According to r²SCAN+rVV10, ZrCl4 on hydroxylated α-Al2O3(0001) with 15.3 bridging OH per nm² (coverage 0.73 per nm², intact) (remark: not checked against measurements) has an E_ads (negative for stable adsorption) of -2.69 eV.
At the ωB97M-V//r²SCAN+rVV10 level, MeCHO adsorbed on α-cristobalite SiO2(101) with 2.4 OSiMe3 and 2.4 OH per nm² (coverage 0.61 per nm², intact) (remark: not checked against measurements; distant slab atoms move, so it may depend on the cell's size; one of several forms of this termination; at best metastable, as a reacted form is lower in r2SCAN+rVV10) shows an E_ads (negative for stable adsorption) of -0.71 eV.